DFT results

Task: estimate the PBEsol ΔSCF on r2SCAN geometries result for a Zn dopant on a Ga site in zinc-blende GaAs (charge -1, atom: As with 3 Ga at 2.43 Å and 1 Zn at 2.44 Å, 2.4 Å from the defect) (remark: such values missed their lab check; one k-point can split like atoms by about 0.3 eV).
Answer: As 3d core-level shift (CLS) referenced to the ideal bulk crystal -0.47 eV

Q: What does DFT (r2SCAN) give for an O atom (bonded to 3 In and 1 Ga at 1.86 to 2.32 Å) in amorphous In-Ga oxide (In:Ga = 1:1) (defect-free, quenched sample 1) (remark: such values missed their lab check; a learned potential made the glass)?
A: The C_Q (e²qQ/h) of ¹⁷O is -2.75 MHz and the quadrupole asymmetry parameter η is 0.35.

Q: What does ωB97M-V/SMD//B3LYP-D4 give for the aqueous cleavage of the Si-N bond of Si(OH)2-NH in the ring Si(OH)2NH(SiH2NH)2 (a cluster model of silicon nitride) by F⁻ (microsolvated by 3 extra waters, 1 mol/L etchant, associative route) (remark: this method missed its lab check; the change with temperature is unreliable; ωB97M-V's Si-N barriers are far below those from measured etch rates)?
A: The Gibbs free energy of activation ΔG‡ at 80 °C for the greatest climb from the reactants or any previously reached minimum is 81.2 kJ mol⁻¹ and the log10 of the pseudo-first-order Eyring rate constant per bond in s⁻¹ at 80 °C and 1 mol/L etchant is 0.9.

Task: estimate the harmonic transition-state theory on optB88-vdW//rev-vdW-DF2 result for the reaction RuO(dmpd)* → Ru(dmpd)* + O* on Ru(10-15) (dmpd: 2,4-dimethylpentadienyl) (remark: the same calculation in rev-vdW-DF2 missed its lab check on barriers; the barrier may be too low, as DFT didn't follow the whole path).
Answer: log10 of the forward rate constant in s⁻¹ at 200 °C 8.3, log10 of the forward rate constant in s⁻¹ at 300 °C 9.0, log10 of the forward rate constant in s⁻¹ at 400 °C 9.6 and lg(k_rev/s⁻¹) at 300 °C, site-normalised, unit coverages 4.2

Q: What does HSE06 on r2SCAN geometries give for an In atom (bonded to 5 O; 3.24 Å from the defect) at an O vacancy (charge 0; the missing O was bonded to 1 In, 1 Ga and 1 Zn; nearest metals Zn at 1.7 Å, In at 1.8 Å, Ga at 2.4 Å, Zn at 2.9 Å and In at 3.2 Å) in amorphous In-Ga-Zn oxide (In:Ga:Zn = 2:1:2) (remark: such values missed their lab check, which had only other elements; a learned potential made the glass; the sign means little, as η is near 1)?
A: The C_Q (e²qQ/h) of ¹¹⁵In is 167 MHz.

Q: What does DFT (r2SCAN) give for the H interstitial in trigonal V2N (space group P-31m) (in equilibrium with H2 at 1 bar, compound phases excluded) (remark: not checked against measurements)?
A: The log₁₀ solubility of H (H/host atomic ratio) at 100 °C is -3.0, the log₁₀ solubility of H (H/host atomic ratio) at 400 °C is -3.5 and the log₁₀ solubility of H (H/host atomic ratio) at 800 °C is -3.6.

Task: estimate the TASK on r2SCAN geometries result for P-4m2 Si3Ge with 3.8×10²⁰ Al atoms/cm³ occupying 3.12% of the Ge positions (ordered alloy, neutral dopants in a periodic supercell, undoped r2SCAN lattice parameters, without SOC) (remark: the same calculation in HSE06 missed its lab check).
Answer: optical effective mass of holes m*_opt 0.304 m_0 and bare plasma frequency ωp 1.31 eV

Task: estimate the RPBE//rev-vdW-DF2 result for CHCHCHCHCHC(a) → CHCHCCHCHC(a) + H(a) on the Co(0001) facet.
Answer: forward activation barrier from the adsorbed reactant 0.78 eV

Task: estimate the ωB97M-V//PBE0-D3(BJ) result for the gas-phase reaction Hf(CF3)(OMe)3 → Hf(OMe)3 + CF3 (remark: not checked against measurements).
Answer: reaction enthalpy for bond cleavage at 298 K 342.4 kJ mol⁻¹, Gibbs free energy change of the reaction at 298 K and 1 bar 280 kJ mol⁻¹, Gibbs free energy change of the reaction at 500 K and 1 bar 235 kJ mol⁻¹ and Gibbs free energy change of the reaction at 700 K and 1 bar 191 kJ mol⁻¹

Task: estimate the PBE0-D3(BJ) result for the gas-phase reaction ZrCl4(AsH3) → ZrCl4 + AsH3.
Answer: d_reactant(Zr-As), leaving ligand 2.996 Å, total Wiberg-Mayer bond order to the leaving ligand 0.31, reciprocal of the compliance constant of the bond that breaks 36 N/m, total Bader charge of the departing ligand in the reactant complex 0.09 e and vertical electronic dissociation energy (unrelaxed fragments) 61 kJ mol⁻¹

Task: estimate the r2SCAN + Landauer transport result for the fcc rhodium (111) junction containing 3.6 fluorine atoms per square nanometre at the interface (lower layer first, close-packed directions parallel, aligned electrodes) (remark: this method missed its lab check on sharp joins of pure metals; an idealized interface; it has moments that may be an artifact).
Answer: resistance–area product (RA) 0.170 fΩ m², ⟨R⟩, average electron reflection probability 26.9 % and areal Landauer conductance 1.587 ×10¹⁵ S/m²

Task: estimate the CCSD(T)//ωB97X-D3(BJ) result for the gas-phase dissociation LaH(NHMe)2 → La(NHMe)2 + H (remark: not checked against measurements).
Answer: bond dissociation energy at 0 K 2.85 eV

Q: What does r2SCAN on r2SCAN+rVV10 geometries give for a Si atom (in a molecule with no bond to the surface; bonded to H and 3 N) of intact adsorbed SiH(NMe2)3 on amorphous SiO2 with 4.1 OH per nm² (coverage 0.69 per nm²) (remark: one small patch, and a learned potential made the glass; the surface is metastable, as it has a lower form)?
A: The ground-state q_Bader(Si) is 2.97 e, the Bader charge of Si with the core hole (hole charge included) is 2.72 e and the Bader electrons gained by the adsorbate upon core-hole creation (overestimates the charge transfer) is 0.08.

Task: estimate the DFT-PBEsol result for amorphous Ru80O20 (a-Ru80O20) (rapidly cooled from the liquid state) (remark: a learned potential made the glass).
Answer: smallest distance between two oxygen atoms 2.39 Å, smallest distance between oxygen and ruthenium atoms 1.88 Å and smallest distance between two ruthenium atoms 2.37 Å

Q: What does ωB97M-V/SMD//B3LYP-D4 with no outer waters and a literature proton hydration energy give for the aqueous half-reaction [MoO2F4]²⁻ + e⁻ ⇌ [MoO2F4]³⁻ (remark: this method missed its lab check; the method's mean absolute error on like measurements is 0.49 V)?
A: The E° vs SHE is -0.97 V.

Task: estimate the r2SCAN+rVV10 result for CaTiO3 perovskite ((001) film clamped to the lattice of SrRuO3, space group Pmn21) (remark: not checked against measurements).
Answer: normalized projection of the VBM onto O atoms 0.96, normalized projection of the CBM onto Ti atoms 0.90 and normalized projection of the CBM onto O atoms 0.08